First-principles data

Formula  Symmetry  Theory  Result
Pr2Zn6Ge3  P-62m, no. 189  r2SCAN  resistivity–mean free path product along the worst axis 83.4 ×10⁻¹⁶ Ω m²
C16H14N2O3S2  P-1  r2SCAN+rVV10  VB1–VB2 splitting 0.19 eV
CrP  Pnma, no. 62  r2SCAN  Cr 3d partial density of states at the Fermi level per eV per Cr atom 0.34; P 3p partial density of states at the Fermi level per eV per P atom 0.049
Ir2Ga  Cmc21, no. 36  r2SCAN  free-carrier plasma frequency 4.14 eV; √⟨v_F²⟩ 3.33 ×10⁵ m/s; ρ0 × λ 12.2 ×10⁻¹⁶ Ω m²; ħω_p,min 3.20 eV; maximum plasma frequency 5.50 eV; electrical resistivity times electron mean free path (ρ·λ) for transport along the best axis 8.19 ×10⁻¹⁶ Ω m²